- B2Br3I3 (space group P-6), at 1 GPa: HSE06+D3 cell length a 6.747 Å, unit-cell edge length c 6.907 Å, theoretical density 3.915 g cm⁻³, mean nearest-neighbor separation 1.998 Å, first-shell ⟨d⟩ at the Br site 1.893 Å
- Al2 Ga2 N3 P1 (space group Cm): MS2 (remark: doubtful: it includes the strain energy of another functional's geometry) formation energy per atom -0.7 eV/atom
- W4CuAgGa2 (space group Pm), +3% biaxial strain in the (001) plane: DFT-LDA mean density of states in a window of roughly ±0.2 eV centred on E_F 0.432 states/eV per atom
- RuGe2 (space group I4/mcm): vdW-DF-cx mean density of states in a window of roughly ±0.4 eV centred on E_F 0.553 states/eV per atom
- VMn2Ge (space group P4/mmm), on the lattice of VMn2Si: GGA-PBEsol net magnetization 0.2 μB per atom
- Co1 Pd7 (space group Fm-3m): GGA-PBEsol lowest ω_opt(Γ) (< 0 if imaginary) 78.72 1/cm
- Be1 Cd1 O4 Sn1 (space group P-421m): HSE E − E(I-4 ordering) 154.0 meV per atom
- Hf3 Se9 Te1 Ti2 (space group P3m1), uniaxially strained by -4.5% along [11-20]: rev-vdW-DF2 calculated energy band gap 0.0 eV
- N3 Nb1 Ta1 Ti1 (space group P3m1), at a pressure of 3 GPa: DFT-LDA mean density of states in a window of roughly ±0.2 eV centred on E_F 0.438 states/eV per atom
- As1 Pb1 Pd5 (space group P4/mmm), with the lattice vectors of Pd5PbP: r²SCAN optical reflectivity at a wavelength of 589 nm 64.49 %, n at 589 nm 2.915, imaginary part of the refractive index at 589 nm 4.184, n at 193 nm 1.610, imaginary part of the refractive index at 193 nm 1.706
- Ga8In4AsPSb10 (space group Cm): r²SCAN average distance from the In site to its 4 nearest neighbors 2.773 Å
- Ag1 Al1 O2 (space group P63/mmc), under biaxial strain of +2.4% in the (11-20) plane, other dimensions fixed: HSE06+BSE median optical excitation energy 5.000 eV
- Ag4Ge2S4TeSe (space group Cm): r²SCAN average volume per atom 24 Å³ per atom
- Ag4 Se2 Te1 (space group P1), uniaxially strained by +1% along [100]: GGA-PBEsol cell length a 6.003 Å, unit cell dimension b 6.601 Å, unit-cell edge length c 8.775 Å, theoretical density 7.650 g cm⁻³, mean nearest-neighbor separation 2.585 Å, minimum first-shell distance around Te 2.672 Å
- Ag2 Li1 Pt5 (space group I4/mmm), -1.5% (001) biaxial strain: GGA-PBEsol mean density of states in a window of roughly ±0.2 eV centred on E_F 0.631 states/eV per atom, strain-induced change in total energy 6.023 meV per atom, mean in-plane normal stress in the tension-positive convention -4.316 GPa
- Lu1 S2 (space group P21/c): PET-OMat-S (machine-learned potential) formation energy per atom -1.7 eV/atom